Task: estimate the HSE06+D3 result for trigonal ZrTiSnSe6 [No. 156].
Answer: average volume per atom 25.0 Å3/atom

Task: estimate the LAK result for orthorhombic IrSi [No. 62] (with the lattice vectors of NiSi).
Answer: density of states within about 0.4 eV of the Fermi energy 0.433 states/eV per atom

Task: estimate the PBEsol result for monoclinic Al4NPAs2 [No. 6].
Answer: Debye temperature (elastic) 457.2 K

Q: What does PBEsol give for tetragonal RbLiCdSe2 [No. 119]?
A: The calculated minimum direct energy gap is 1.441 eV.

Task: estimate the PET-OMat-S (machine-learned potential) result for rhombohedral CaReF6 [No. 148] (biaxially strained by +1% in the (11-20) plane).
Answer: total energy per atom referenced to zero strain 0.129 meV per atom and average in-plane normal stress (+ tensile, − compressive) 0.000 GPa

Q: What does PET-OMat-S (machine-learned potential) give for SrSbBiO6 [P312] (+3% uniaxial strain along [11-20])?
A: The total energy per atom referenced to zero strain is 5.644 meV per atom and the stress along the uniaxial loading direction (positive for tension) is 3.868 GPa.

Task: estimate the r2SCAN result for monoclinic Au4Ag [No. 12].
Answer: density of states within about 0.4 eV of the Fermi energy 0.248 states/eV per atom

Task: estimate the G0W0+BSE result for monoclinic AsNO [No. 9] (with the lattice vectors of PNO).
Answer: lowest direct exciton binding energy 0.552 eV, energy of the first bright exciton 5.181 eV and real part of the complex refractive index at 589 nm with excitonic effects 2.057